Q: What does r²SCAN+U+rVV10 give for Ni2PdSnO5 (Cm)?
A: The largest atomic moment is 1.66 μB, the magnetisation is 0.00 T and the lead of parallel spins over the best other order is -40 meV per magnetic atom.

Q: What does r²SCAN+rVV10 give for Ba2As (P21/c)?
A: The largest atomic moment is 0.07 μB and the magnetisation is 0.00 T.

Q: What does r2SCAN meta-GGA give for tetragonal LaMn<sub>2</sub>P<sub>4</sub> (I4/mmm, tetragonal)?
A: The largest atomic moment is 1.81 μB, the magnetisation is 0.33 T, the size of the spin polarisation at Fermi level is 14 % and the lead of parallel spins over the best other order is 24 meV per magnetic atom.

Q: What does r²SCAN+rVV10 give for triclinic Bi<sub>2</sub>NiS<sub>6</sub>Si (P-1, triclinic)?
A: The largest atomic moment is 1.40 μB, the magnetisation is 0.00 T and the lead of parallel spins over the best other order is -34 meV per magnetic atom.

Task: estimate the r2SCAN meta-GGA result for orthorhombic AgHg<sub>2</sub>Pu<sub>5</sub> (Cmcm, orthorhombic).
Answer: largest atomic moment 5.52 μB, magnetisation 1.69 T, size of the spin polarisation at Fermi level 55 % and lead of parallel spins over the best other order 11 meV per magnetic atom

Task: estimate the r2SCAN meta-GGA result for monoclinic Mn<sub>2</sub>Pd (C2/m, monoclinic) (remark: the magnetic order is undecided).
Answer: largest atomic moment 3.99 μB, magnetisation 0.06 T, size of the spin polarisation at Fermi level 16 % and lead of parallel spins over the best other order -141 meV per magnetic atom

Q: What does r2SCAN meta-GGA give for tetragonal CdCuO<sub>2</sub> (I4<sub>1</sub>/amd, tetragonal)?
A: The largest atomic moment is 0.61 μB, the magnetisation is 0.00 T and the lead of parallel spins over the best other order is -30 meV per magnetic atom.

Q: What does r²SCAN+rVV10 give for triclinic CrO<sub>7</sub>SiTe (P1, triclinic)?
A: The largest atomic moment is 2.28 μB, the magnetisation is 0.00 T and the lead of parallel spins over the best other order is -167 meV per magnetic atom.

Q: What does r2SCAN meta-GGA give for orthorhombic CoNi<sub>8</sub> (Cmcm, orthorhombic)?
A: The largest atomic moment is 2.05 μB, the magnetisation is 0.94 T, the size of the spin polarisation at Fermi level is 74 % and the lead of parallel spins over the best other order is 28 meV per magnetic atom.

Q: What does r²SCAN+U give for orthorhombic Cu<sub>4</sub>O<sub>4</sub>V (Pban, orthorhombic)?
A: The largest atomic moment is 0.89 μB, the magnetisation is 0.00 T and the lead of parallel spins over the best other order is -7 meV per magnetic atom.

Q: What does r2SCAN meta-GGA give for Cu5GaO4 (P1)?
A: The largest atomic moment is 0.58 μB, the magnetisation is 0.00 T and the size of the spin polarisation at Fermi level is 0.00 %.

Q: What does r2SCAN meta-GGA give for orthorhombic IrLaO<sub>5</sub>Y (Pmmn, orthorhombic)?
A: The largest atomic moment is 0.20 μB, the magnetisation is 0.04 T, the size of the spin polarisation at Fermi level is 18 % and the lead of parallel spins over the best other order is 5 meV per magnetic atom.

Q: What does r²SCAN+U give for orthorhombic Li<sub>12</sub>MnO<sub>7</sub> (Pnma, orthorhombic)?
A: The largest atomic moment is 3.87 μB, the magnetisation is 0.00 T and the lead of parallel spins over the best other order is -124 meV per magnetic atom.

Task: estimate the r²SCAN+U+rVV10 result for orthorhombic F<sub>2</sub>SeW (Cmme, orthorhombic).
Answer: largest atomic moment 0.53 μB, magnetisation 0.00 T and lead of parallel spins over the best other order -60 meV per magnetic atom

Task: estimate the r²SCAN+U result for monoclinic Cu<sub>7</sub>O<sub>6</sub>Pt (C2/m, monoclinic).
Answer: largest atomic moment 0.65 μB, magnetisation 0.00 T and lead of parallel spins over the best other order -17 meV per magnetic atom

Task: estimate the r²SCAN+U result for CaLaCoRuO6 (P21).
Answer: largest atomic moment 2.55 μB, magnetisation 0.00 T and lead of parallel spins over the best other order -41 meV per magnetic atom